TaWO4 in Cmmm, (010)-oriented surface, O-terminated, with TaWO2 beneath, from the bulk band edges
functional: r2SCAN+U
CBM depth below vacuum: 4.16 eV

MgHg2Te3 in Cmc21, (110)-oriented surface, MgHgTe2-terminated, with Hg2Te2 beneath, from the bulk band edges
functional: r2SCAN+rVV10
CBM depth below vacuum: 4.54 eV